Simulation summary

Task: estimate the Meep, on r2SCAN+U with the gap of HSE06 result for kagome-staircase manganese orthovanadate.
Answer: extinction ratio of the wire-grid polarizer at 248 nm 22.8 dB and wire grid polariser transmission at 248 nm 51 %

Q: What does Meep, on r2SCAN with the gap of HSE06 give for Cr2TeO6 (P42/mnm)?
A: The extinction ratio of the wire-grid polarizer at 248 nm is 8.0 dB and the wire grid polariser transmission at 248 nm is 75 %.

Q: What does Meep, on r2SCAN with the gap of HSE06 give for Sr2BiRhO6 (C2/m)?
A: The extinction ratio of the wire-grid polarizer at 248 nm is 10.5 dB and the wire grid polariser transmission at 248 nm is 65 %.

Q: What does Meep, on r2SCAN with the gap of HSE06 give for BiWSbO6 (C2)?
A: The extinction ratio of the wire-grid polarizer at 248 nm is 9.5 dB and the wire grid polariser transmission at 248 nm is 67 %.

Q: What does Meep, on r2SCAN+U with the gap of HSE06 give for NiAsO3 (P1)?
A: The extinction ratio of the wire-grid polarizer at 248 nm is 5.8 dB and the wire grid polariser transmission at 248 nm is 79 %.